Calculated properties

Calculations on YbCr₂Si₂ (ytterbium chromium silicide) (I4/mmm) with PBEsol+SOC (remark: 4f levels left out) yield a calculated electronic band gap of 0.00 eV.
Calculations on the (001) surface plane of ScCr₂Te₄ (scandium chromium telluride) (C2/m) (6.1 Å film) with PBEsol+SOC yield a work function φ of 4.96 eV.
Calculations on MnPdP (P4/nmm) with r2SCAN yield an average DOS within approximately ±0.2 eV of the Fermi level of 0.331 states/eV per atom, a spin polarization around the Fermi energy of -35.32 % and a highest spin moment of any atom of 2.251 μ_B.
Calculations on an aluminum atom occupying a boron lattice site (Al_{B}) in Sc₂Rh₄Pt₂B (scandium rhodium platinum boride) (I4/mmm) (1 in 4) with r2SCAN+rVV10 yield a substitution energy E_sub of 2.27 eV.
With r2SCAN, we obtain for Pb₆S₂Se₃Te (P3m1) a calculated largest Eg near the Fermi energy of 0.730 eV and a calculated E_gap (HOMO-LUMO) of 0.730 eV.
With PBEsol, we obtain for an iodine atom occupying a chlorine lattice site (I_{Cl}) (site 1 of 2) in Cs₂NiBrCl₅ (I4mm) (20% I) an absorption edge at α = 10 μm⁻¹ of 1.321 eV, a RI at 193 nm of 2.239 and an extinction coefficient at 193 nm of 0.357.
With PBEsol, we obtain for a neutral Se vacancy (site 1 of 2) in Cd5ZnSe2Te4 (P3m1) (48-atom cell, from the pure elements) a defect formation enthalpy ΔHf of 2.65 eV.
With vdW-DF-cx, we obtain for a neutral zinc-site vacancy (V_{Zn}) (site 4 of 5) in HgZn₅Se₃Te₃ (Cm) (36-atom cell, from the pure elements) (remark: doubtful: it includes the strain energy of another functional's geometry) a defect formation enthalpy ΔHf of 2.28 eV.